Calculated properties

| Crystal | Case | Method | Remark | per-atom dissociation energy of the supported cluster into isolated adatoms [eV] |
|---|---|---|---|---|
| In_6/SiO$_{2}$(101) (α-cristobalite, 2.4 OSiMe3 nm⁻², 2.4 OH nm⁻²) | most stable structure located, not reacted with the substrate | HSE06+D3(BJ)//r2SCAN+rVV10 | the same calculation in r2SCAN+rVV10 missed its lab check; an atom lies within the surface; may include a change of the surface itself; includes the cost of raising sunken adatoms to the surface | 0.84 |